* K3MoS4 (I-43m): DFT-r2SCAN N(E) within ~0.2 eV of E_F 0.463 states/eV per atom, spin polarization near E_F 99.90 %, largest atomic spin magnetic moment 0.782 μ_B
* RuIrCo (P3m1), 8 GPa: LAK N(E) within ~0.2 eV of E_F 0.776 states/eV per atom, spin polarization near E_F -4.06 %, largest atomic spin magnetic moment 2.188 μ_B
* Ca2Au2Ga3Al (Cm), 4 GPa: HLE17 N(E) within ~0.2 eV of E_F 0.313 states/eV per atom
* Ti2GeN (P63/mmc), +4.5% shear strain between [0001] and [1-100]: OFR2 N(E) within ~0.2 eV of E_F 0.524 states/eV per atom, E_strain 10.13 meV atom⁻¹, shear stress 5.723 GPa
* CdHg3S3Se (R3m): TASK N(E) within ~0.2 eV of E_F 0.396 states/eV per atom
* LaGe (Cmcm): DFT-PBEsol N(E) within ~0.2 eV of E_F 0.672 states/eV per atom
* NbTe3 (Cmcm): DFT-r2SCAN N(E) within ~0.2 eV of E_F 0.415 states/eV per atom
* AgInS2 (R-3m), 4 GPa: DFT-PBEsol N(E) within ~0.2 eV of E_F 0.194 states/eV per atom, average band velocity magnitude at E_F 3.650 10⁵ m/s
* Ag6CdIn (P4/mmm): DFT (LDA) N(E) within ~0.2 eV of E_F 0.288 states/eV per atom
* Ti2MnIr2PdSn2 (P-4m2): DFT (LDA) N(E) within ~0.2 eV of E_F 0.570 states/eV per atom
* BaCdZn2 (R3m): HISS N(E) within ~0.2 eV of E_F 0.551 states/eV per atom, average band velocity magnitude at E_F 5.063 10⁵ m/s
* PbCuO2 (Cmmm): N12 N(E) within ~0.2 eV of E_F 0.402 states/eV per atom
* HfCr4In3 (P4/mmm): PBEsol+SOC N(E) within ~0.2 eV of E_F 0.697 states/eV per atom, largest atomic spin magnetic moment 2.879 μ_B, largest single-atom μ_orb (magnitude) 0.066 μ_B
* AlAuB4 (P6/mmm), 3 GPa: DFT-HSE06 N(E) within ~0.2 eV of E_F 0.095 states/eV per atom
* Ti2CoAu (P4/mmm): DFT-PBEsol (remark: doubtful: it relaxed to a cell whose proportions differ from the given one's by over 8%) N(E) within ~0.2 eV of E_F 1.250 states/eV per atom, average band velocity magnitude at E_F 2.561 10⁵ m/s, spin polarization near E_F 14.57 %, largest atomic spin magnetic moment 0.448 μ_B
* Ca2NiAu3Ga4 (P-4m2), +3.6% biaxial strain in (100), no Poisson relaxation: DFT-PBEsol N(E) within ~0.2 eV of E_F 0.503 states/eV per atom, mean in-plane normal stress in the tension-positive convention 6.017 GPa
* NaUO4 (R-3m), under biaxial strain of +3.6% in the (0001) plane: HSE12s N(E) within ~0.2 eV of E_F 0.189 states/eV per atom, E_strain 28.81 meV atom⁻¹, mean in-plane normal stress in the tension-positive convention 9.130 GPa
* Ta2SnS4Se2 (P3m1), +2.4% biaxial strain in the (0001) plane, other dimensions held: rev-vdW-DF2 N(E) within ~0.2 eV of E_F 0.776 states/eV per atom, E_strain 10.53 meV atom⁻¹, mean in-plane normal stress in the tension-positive convention 2.850 GPa
* HfNbS3Te (P3m1), +1.5% axial strain along [1-100] at fixed cross-section: DFT-HSE06 N(E) within ~0.2 eV of E_F 0.318 states/eV per atom
* NiPtIn3 (P2/m): DFT-r2SCAN N(E) within ~0.2 eV of E_F 0.266 states/eV per atom
* Sr2ScAuS6 (Fm-3m): DFT-PBEsol N(E) within ~0.2 eV of E_F 0.559 states/eV per atom
* NbW2CN2 (Amm2), -3% [100] uniaxial strain: DFT-r2SCAN N(E) within ~0.2 eV of E_F 0.299 states/eV per atom, E_strain 24.37 meV atom⁻¹, uniaxial stress σ (positive in tension) -24.63 GPa
* La5Ag4Cd (P4/mmm), under biaxial strain of -1% in the (001) plane: DFT-r2SCAN N(E) within ~0.2 eV of E_F 0.902 states/eV per atom, mean in-plane normal stress in the tension-positive convention -0.548 GPa
* Y4PSe2Te (P2/m): WC N(E) within ~0.2 eV of E_F 0.383 states/eV per atom